According to PBEsol, a single Ir adatom on Ir(111) with 25% of the surface-layer atoms replaced by Cr (remark: the added element's arrangement is assumed) has a d(ad–Cr), shortest, most stable site of 2.19 Å, an elevation above the unadsorbed surface's outermost atom at the energetically lowest site of 1.61 Å, a Bader charge in the ground-state adsorption site of -0.25 e and a magnitude of the Hirshfeld atomic spin population N↑ − N↓ of the adatom at the minimum-energy site of 0.19 Bohr magnetons.